Computed values

| compound | space group | method | calculated Eg (direct) [eV] | calculated band-gap energy (incl. SOC) [eV] | calculated direct gap Eg,dir with spin-orbit coupling included [eV] |
|---|---|---|---|---|---|
| AuAlTe2 (gold aluminum telluride) | I-42m, no. 121 | DFT-HSE06 | 2.02 | 1.86 | 1.86 |